Computed values

P21/c monoclinic phase of Hf0.5Zr0.5O2 with Sc dopants at 6.25% of cation sites and charge-neutralizing O vacancies at 1.56% of sites, clamped to the polar phase's (111) plane at 0% biaxial strain, in its own lowest orientation, one quasi-random Hf15Zr15Sc2O63 cell | DFT-PBEsol (remark: not checked against measurements; the monoclinic phase is strongly distorted) | computed band-gap energy (counting any defect levels) 3.78 eV
antipolar orthorhombic (Pbca) Hf0.5Zr0.5O2 with Ga on 6.25% of the cation sites and compensating vacancies on 1.56% of the O sites, clamped to the polar phase's (111) plane at -2% biaxial strain, in its own lowest orientation, one quasi-random Hf15Zr15Ga2O63 cell | DFT (LDA) (remark: not checked against measurements) | computed band-gap energy (counting any defect levels) 3.44 eV
8-formula-unit perovskite SrTiO3 cell containing 1 Zn in place of Ti and 1 vacant O site, lowest arrangement found, stress-free, space group P1 | HSE06 on r²SCAN+rVV10 geometries (remark: not checked against measurements; its symmetry isn't settled) | computed band-gap energy 2.94 eV
zinc blende GaN co-doped with 12.5% Mg and 12.5% Zr on the cation sites, stress-free, one quasi-random Ga36Mg6Zr6N48 cell | DFT-PBEsol (remark: the same calculation in HSE06 missed its lab check) | computed band-gap energy (counting any defect levels) 1.69 eV
antipolar orthorhombic (Pbca) HfO2 doped with 3.12 cat.% Cd, charge-compensated by oxygen vacancies on 1.56% of the O sites, stress-free, one quasi-random Hf31CdO63 cell | DFT (LDA) (remark: not checked against measurements) | computed band-gap energy (counting any defect levels) 3.27 eV
rock salt GaN with Ca on 4.17% of the cation sites and Ta on 2.08% of the cation sites, stress-free, one quasi-random Ga45Ca2TaN48 cell | DFT-PBEsol (remark: the same calculation in HSE06 missed its lab check) | computed band-gap energy (counting any defect levels) 0.42 eV
wurtzite AlN with Mg on 16.7% of the cation sites and Si on 16.7% of the cation sites, (0001) film at +1% biaxial strain, one quasi-random Al32Mg8Si8N48 cell | DFT (LDA) (remark: the same calculation in HSE06 missed its lab check) | computed band-gap energy (counting any defect levels) 3.00 eV
polar Pca2₁ phase of HfO2 with 3.12 cat.% Sr and compensating vacancies on 1.56% of O sites, stress-free, one quasi-random Hf31SrO63 cell | HSE06 on r²SCAN+rVV10 geometries (remark: not checked against measurements) | computed band-gap energy (counting any defect levels) 5.29 eV